The point defect $\mathrm{S_{Te}}$ in K$_3$TeH (Pm$\bar{3}$m) (1 in 8) was studied in r2SCAN meta-GGA, where its lattice constant a equals 5.303 Å, its mean distance from the doped site to its 12 nearest neighbours equals 3.666 Å and its change in volume per atom equals -1.961 %.

Within mBEEF, the neutral point defect $\mathrm{V_{O}}$ (site 10 of 14) in α-Y$_2$Si$_2$O$_7$ (P$\bar{1}$) (44-atom cell, from the pure elements) is found to have a formation energy of 6.37 eV.